Rh<sub>8</sub>HfSb<sub>2</sub> [Immm]; r2SCAN; antimony 5p occupation number per atom 3.2; band center ε_5p − E<sub>F</sub> of occupied Sb states -4.65 eV
Tl2GaF5 [Cmcm]; r2SCAN; conduction-band effective mass 0.79 mₑ
SrMoO<sub>4</sub> (strontium molybdate) [Cmcm]; r2SCAN; molybdenum 4d occupation number per atom 3.4; Mo 4d-band center vs. VBM (occupied states) -3.32 eV; oxygen 2p occupation number per atom 4.8; O 2p-band center vs. VBM (occupied states) -1.60 eV
body-centered tetragonal zinc oxide; r2SCAN + spin-orbit coupling; spin-splitting energy ΔE (VB) 0.00 meV; valence-band linear Rashba/Dresselhaus spin-splitting coefficient 0.00 eV Å; conduction-band spin splitting Δ<sub>c</sub> 0.00 meV; linear spin-splitting coefficient of the conduction band 0.00 eV Å
ZrPdGa2 [P4/mmm]; r2SCAN; optical absorption per unit volume of a small spherical particle in water between 400 and 700 nm 15 μm²/μm³; optical absorption per unit volume of a small spherical particle in water between 700 and 1350 nm 6.4 μm²/μm³
Ga<sub>2</sub>VHf<sub>3</sub>N<sub>2</sub> [P3m1]; r2SCAN; DOS(E<sub>F</sub>) (with SOC) 0.28 per eV per atom
NbZrFeCaO<sub>7</sub> [C2/c]; r2SCAN+U; average Ca Bader charge 1.63 e; average Fe Bader charge 1.92 e; average Zr Bader charge 2.69 e; average Nb Bader charge 2.90 e; average O Bader charge -1.31 e
K<sub>2</sub>Ni(CO<sub>3</sub>)<sub>2</sub>·4H<sub>2</sub>O [P2<sub>1</sub>/c]; r2SCAN+U+rVV10; spontaneous magnetization 0.10 T